Pt2Rh, (0001) surface slab, about 14 Å thick ({111} on the underlying cubic axes), with Au for the outermost Pt / PBE / work function Φ: 5.18 eV
tetragonal germanium(IV) selenide in I-42d, tetragonal, substitutional chlorine on the selenium site (ClSe), 1 in 16 / PBE / ΔE_sub: 0.19 eV
ScAl3O6 in P-3m1 / PBE / unit cell dimension a: 3.144 angstrom / c: 11.71 angstrom / ρ: 3.676 g/cc / mean nearest-neighbour distance: 1.913 angstrom / shortest nearest-neighbor distance: 1.815 angstrom
rhombohedral Li3BiS3 in R3c, rhombohedral, substitutional lead on the bismuth site (PbBi), 25% Pb / HSEsol / computed max. energy gap near E_F: 2.400 eV / computed HOMO-LUMO energy gap ΔE_HL: 0.427 eV / total magnetization of the cell: 0.996 Bohr magnetons / maximum local spin moment: 0.192 Bohr magnetons
(001) B20 manganese silicide surface, 11.2 Å film / LDA / density of states within about 0.2 eV of the Fermi energy: 0.800 states/eV per atom / spin polarization P close to the Fermi level: -19.93 % / maximum local spin moment: 2.507 Bohr magnetons
rhombohedral scandium trichloride in R-3, rhombohedral / r2SCAN+D3(BJ) / harmonic mean of the directional hole effective masses: 1.497 m0
trigonal Cs3KPt2C4 in P3m1, trigonal / r²SCAN (remark: doubtful: it includes the strain energy of another functional's geometry) / mixing energy relative to Cs2PtC2 and K2PtC2 in the P-3m1 structure: 16.96 meV atom⁻¹
trigonal ScCu2InO4 in P-3m1, trigonal / LDA (remark: doubtful) / total (electronic + ionic) dielectric constant: 10.9